Computed values

Q: What does r2SCAN+rVV10 give for NiAs-type MgTe (P63/mmc)?
A: The energy of formation is -1.01 eV per atom.
Experimentally, MgTe (wurtzite, P63mc) has a formation enthalpy of -1.085 eV/atom (298 K).